Computed values

[r²SCAN] TlRbC2O6 in R-3, neutral vacancy on the Tl sublattice (VTl), periodic cell with 40 atoms: net spin magnetic moment per cell = 3 μ_B, maximum atom-resolved spin moment = 0.175 μ_B
[LDA] TiPSe in Immm, (100) surface, film 10.0 angstroms in thickness: density of electronic states g(E) within roughly 0.2 eV on either side of the Fermi level = 0.386 states/eV per atom
[GGA-PBEsol] ZrNiCu4 in F-43m: ν (Hill average) = 0.325
[r²SCAN+SOC] TiPt2Al in P4/mmm, (110) surface, 4.0 Å film: E_vac − EF = 4.59 eV
[r²SCAN] CoPS in P21/c, (001) surface, film 13.3 angstroms in thickness: electron affinity (EA) = 4.96 eV
[rMS-RPBEl] PdCs2Te2 in Immm: computed band gap = 1.00 eV
[r²SCAN] RuPtO4 in P21/c, neutral O vacancy (next to 2 Pt and 1 Ru), 24-atom cell: mean radial displacement of the defect's first coordination shell (positive outward) = -0.082 angstrom, max. displacement of host atoms = 0.133 angstrom
[HSE] CdF2 in P42/mnm, (110) surface, film 10.8 angstroms in thickness: ionization energy = 9.22 eV [experiment: CdF2 (Fm-3m): ionisation energy = 11.7 eV (photoemission threshold, Ar-sputtered and annealed surface, UPS)]
[r²SCAN+SOC] AlGaMg6 in P4/mmm, Pb at the Al position (PbAl), on 1 of 4 sublattice sites: density of electronic states g(E) within roughly 0.4 eV on either side of the Fermi level = 0.379 states/eV per atom
[r²SCAN] V2BeO6 in C2, N at the O position (N_O) (site 3 of 3), 8.33% N doping: net spin magnetic moment per cell = 1 μ_B, maximum atom-resolved spin moment = 0.672 μ_B
[GGA-PBEsol] Al2ScN3 in P-6m2, neutral vacancy on the Al sublattice (VAl) (site 3 of 3), relative to the pure elements, supercell of 48 atoms: defect formation enthalpy ΔHf = 7.55 eV
[SCAN+rVV10] KO in Cmce, (110) surface, 9.6 Å film: electron affinity (EA) = 0.66 eV
[r²SCAN+D3(BJ)] TaSnS2Se2 in P-3m1, N substituting for S, 1 in 8: a-axis length = 3.548 angstrom, lattice parameter c = 11.85 angstrom, mean dopant–neighbour distance over the 3 closest atoms = 2.131 angstrom, change in average atomic volume = -4.070 %
[r²SCAN] Ru2LaB2, slab model of the (010) surface, thickness ≈ 9 Å, Ce substituted for the outermost La (remark: doubtful): E_vac − EF = 4.02 eV
[GGA-PBEsol] MnO in R-3m, Ag at the Mn position (AgMn), doped at 1 in 14, biaxially strained by -3.6% in the (0001) plane: a-axis length = 3.033 angstrom, lattice parameter c = 7.683 angstrom, mean dopant–neighbour distance over the 6 closest atoms = 2.418 angstrom, change in average atomic volume = 1.109 %
[rVV10] PbAt2 in P63mc, 2D slab, 1 monolayer: electron affinity (EA) = 4.05 eV
[HSE] Co4IrFe in Pmmm (remark: not the ground state; doubtful: it includes the strain energy of another functional's geometry): ΔEf = -0.08 eV atom⁻¹
[WC] FeF2 in C2/m, (110) surface, film 12.0 angstroms in thickness (remark: not the ground state): net magnetization = 1.33 μ_B/atom
[r²SCAN+rVV10] SnPb2Se2Te in P3m1, Bi at the Sn position (BiSn), on 1 of 4 sublattice sites: computed gap between the highest occupied and lowest unoccupied levels = 0.000 eV
[HSE] NiZr4P in P4/mcc, (101) surface, film 4.1 angstroms in thickness: density of electronic states g(E) within roughly 0.2 eV on either side of the Fermi level = 0.730 states/eV per atom
[HSE] Mn2W in Fd-3m, Fe at the Mn position (FeMn), on 1 of 16 sublattice sites: density of electronic states g(E) within roughly 0.4 eV on either side of the Fermi level = 0.773 states/eV per atom
[MACE-MPA-0 (machine-learned potential)] In2Au5Ag in C2 (remark: doubtful: the cell and its end members may not have kept one structure): mixing enthalpy with respect to I4/mmm Ag3In and I4/mmm Au3In = -17.58 meV/atom
[r²SCAN] Cu2SrO3 in Cmmm, Ce at the Sr position (CeSr), on 1 of 6 sublattice sites: substitution energy E_sub = -2.05 eV
[rev-vdW-DF2] IrTiSc in P31m, neutral vacancy on the Sc sublattice (VSc), periodic cell with 27 atoms: density of electronic states g(E) within roughly 0.4 eV on either side of the Fermi level = 1.077 states/eV per atom